Simulation summary

With r²SCAN+rVV10, we obtain for La-doped antipolar orthorhombic Pbca Hf0.5Zr0.5O2 with 6.25% La on the cation sites and 1.56% charge-compensating O vacancies on the O sites (epitaxially strained to the (001) plane of the polar phase at -2% biaxial strain, in its own lowest-energy orientation, single Hf15Zr15La2O63 SQS) an effective coordination number of O of 3.3 and a mean bond length of O of 2.143 Å. With r²SCAN+rVV10, we obtain for Ba-doped m-Hf0.5Zr0.5O2 (P21/c), 3.12 cat% Ba, with 1.56% compensating O vacancies (epitaxially strained to the (111) plane of the polar phase at 0% biaxial strain, in its own lowest-energy orientation, single Zr16Hf15BaO63 SQS) (remark: the monoclinic phase is strongly distorted) an effective coordination number of O of 3.1 and a mean bond length of O of 2.126 Å. With r²SCAN+rVV10, we obtain for Er-doped tetragonal (P42/nmc) Hf0.5Zr0.5O2 with Er on 6.25% of cation sites and compensating vacancies on 1.56% of O sites (epitaxially strained to the (001) plane of the polar phase at 0% biaxial strain, in its own lowest-energy orientation, single Hf15Zr15Er2O63 SQS) (remark: the tetragonal cell is distorted, and is tetragonal only on average) an effective coordination number of O of 3.3 and a mean bond length of O of 2.146 Å. With r²SCAN+rVV10, we obtain for polar o-Hf0.5Zr0.5O2 with 6.25% of the cations replaced by Ge ((001) film, ε_xx = ε_yy = -2%, single SQS cell (Hf15Zr15Ge2O64)) an effective coordination number of O of 3.3 and a mean bond length of O of 2.100 Å.